{"formula": "La2Hf2O7 (amorphous)", "case": "reaction Hf-O + NH3 → Hf-NH2 + H-O of one molecule with one Hf-O bond, at one 2.03 Å bond picked for a low transition state, with the attacked Hf bonded to 6 O, and the leaving O to 1 Hf and 3 La at angles of 87°, 95° and 96° to the bond, at the transition state", "xc": "r2SCAN+rVV10", "remark": "a learned potential made the glass; other bonds change too; the attacked bond doesn't fully break; a higher saddle may lie on the way", "Bader charge on the attacked Hf atom [e]": 2.59, "net atomic charge of the leaving O from Bader analysis [e]": -1.37, "net Bader charge on the reacting molecule's N [e]": -1.44, "QTAIM charge of the transferred H atom [e]": 0.58}